First-principles data

- chalcopyrite BeSnAs₂, (110) slab: DFT (r2SCAN) E_surf 0.83 J m⁻²
- W₃Mo₄ (space group I4/mmm), (114) slab: DFT (r2SCAN) E_surf 3.49 J m⁻²
- ordered CuGaTe₁.₅S₀.₅ (space group C2), (110) slab: DFT (r2SCAN) E_surf 0.39 J m⁻²
- La₂Cu₄Zn₅ (space group Fmmm), (011) slab: DFT (r2SCAN) E_surf 1.19 J m⁻²
- HgBeSe₂ (space group I4̄2d), (100) slab: DFT (r2SCAN) E_surf 0.46 J m⁻²
- Mg₂GeS₄ (space group I4̄), (211) slab: DFT (r2SCAN) E_surf 0.67 J m⁻²
- Fe₄Co₃Ge (space group R3̄m), (101̄1) slab: DFT (r2SCAN) E_surf 1.77 J m⁻²
- ordered Mg₀.₇₅Cd₀.₂₅Se (space group Pmn2₁), (010) slab: DFT (r2SCAN) E_surf 0.43 J m⁻²
- natisite-type Na₂TiGeO₅, (101) slab: DFT (r2SCAN) (remark: may be polar) E_surf 1.21 J m⁻²
- In3AlP4 (space group I-42m), (211) surface: DFT (r2SCAN) E_surf 0.95 J m⁻²
- Heusler Fe₂TiSn, (210) slab: DFT (r2SCAN) E_surf 1.96 J m⁻²
- Cu₂MgSiTe₄ (space group I4̄2m), (001) slab: r2SCAN+rVV10 E_surf 0.45 J m⁻²
- CrPt5 (space group Cmmm), (111) surface: DFT (r2SCAN) E_surf 2.05 J m⁻²
- Ti₅MnSb₂ (space group I4/mcm), (310) slab: DFT (r2SCAN) E_surf 1.40 J m⁻²
- β-sodium gallate, (110) slab: DFT (r2SCAN) (remark: may be polar) E_surf 1.28 J m⁻²
- Y₅Ag₂Bi (space group I4/mcm), (100) slab: DFT (r2SCAN) E_surf 1.04 J m⁻²